Calculations on a surface Co atom (bonded to 9 Co, and to C of the adsorbate; level with the adsorbate-free surface's top heavy atom; one of 2 alike) beside the adsorbed product of the step ZnEt2 → ZnEt* + Et* on adsorbate-free Co (0001) facet (surface concentration Γ = 1.19 nm⁻²) with r2SCAN ΔSCF on r2SCAN+rVV10 geometries (remark: its lab check passed, but had no case like this; its calibration, in a metal, may not carry over; the product may have lower forms; about the mean of a spin-split line) yield a Co 2p3/2 binding energy (referenced to the Fermi level, calibrated to one measured line) of 778.37 eV.